Calculated properties

- Au6Tl4Se5 [P31m]: HSE06 calculated minimum direct band gap 1.70 eV, calculated band gap with SOC 1.42 eV
- α-Al2O3 [R-3c], (0001) surface: HSE06, as a correction to r²SCAN+rVV10 (remark: about 0.6 eV more on a face of like energy) HSE06-calculated ionization energy (IE) 7.39 eV, electron affinity χ calculated with HSE06 -0.77 eV [experimental value: Al2O3 (phase not stated): electron affinity 1.92 eV]
- Ti3SbH [Pm-3m], (211)-oriented surface: r2SCAN surface energy 1.53 J/m2
- GaZr3C2 [P6_3/mmc], dilute Cd dopant: PBEsol solution energy of Cd on the Ga site 0.18 eV, ΔH_sol(Cd on Ga site) at saturation 0.30 eV, relaxation volume of Cd on the Ga site 3.4 Å³
- SnPb3Te4 [Pm-3m]: r²SCAN+rVV10 cell volume per atom 33.6 Å^3/atom
- VBa3NaO6 [R-3c]: r2SCAN incompressibility 95 GPa
- In2MgGeN4 [I-42m], (110)-oriented surface: band alignment (HSE06, as a correction to r²SCAN+rVV10) lower of the HSE06 electron and hole injection barriers from InP -0.05 eV, HSE06 valence band offset (hole barrier) from InP at the most stable surface 0.50 eV, HSE06 conduction band offset relative to InP for the most stable surface -0.05 eV
- OsHg3Mg8S12 [P1], (101)-oriented surface: r2SCAN (remark: perhaps lowered by a distortion) surface energy 0.54 J/m2